r²SCAN+rVV10 run on Ge5Si3 (space group Pm), +1.2% biaxial strain in the (001) plane finished: calculated smallest valence-to-conduction band gap at the same k-point = 0.413 eV
DFT (PBEsol) run on ordered Cs0.5K0.5MgSb0.25P0.75 (space group I4mm) finished: Debye temperature ΘD from the average sound velocity = 232.7 K
r2SCAN meta-GGA run on MoCu4Al3 (space group P4/mmm), on the lattice of MoRu4Al3 (remark: without LO-TO splitting) finished: highest phonon wavenumber at q = 0 (without LO–TO splitting) = 314 cm⁻¹
DFT-LDA run on IrCaRbH6 (space group F-43m) finished: formation energy per atom = -0.60 eV atom⁻¹
HISS run on LiRh2Si2 (space group P4/mbm) finished: volume per atom = 13.1 Å³/atom
r2SCAN meta-GGA run on Si4As7N (space group R3) finished: volume per atom = 17.0 Å³/atom
M06-SX run on ZnCd2SSe2 (space group P3m1) finished: calculated smallest valence-to-conduction band gap at the same k-point = 1.694 eV
PET-MAD-S 1.6 (machine-learned potential) run on HgScAu2Si2 (space group Amm2) finished: volume per atom = 18.4 Å³/atom
BEEF-vdW run on Ni6GeSi2 (space group P-6) finished: formation energy per atom = -0.46 eV atom⁻¹
r²SCAN+rVV10 run on MoHfSe2Te2 (space group P3m1) finished: mean density of states in a window of roughly ±0.2 eV centred on EF = 0.300 states/eV per atom
DFT (PBEsol) run on MgZn2In2Se6 (space group P1), +2% biaxial strain in the (100) plane finished: volume per atom = 26.4 Å³/atom
MACE-MPA-0 (machine-learned potential) run on ordered Mg0.2Hg0.8Se0.8Te0.2 (space group I-4m2) (remark: without LO-TO splitting) finished: highest phonon wavenumber at q = 0 (without LO–TO splitting) = 248 cm⁻¹
DFT (PBEsol) run on AuV (space group P4/nmm) finished: volume per atom = 15.0 Å³/atom
HSE12 run on LiInF4 (space group Cmmm) finished: calculated VBM–CBM gap = 7.16 eV
AM05 run on Zn2AgCu (space group Fm-3m) finished: lowest q = 0 optical phonon frequency ν_opt (minus sign if imaginary) = 134.2 cm⁻¹
r²SCAN+SOC run on Ga2AlPd2Y (space group P-3m1) finished: formation energy per atom = -0.80 eV atom⁻¹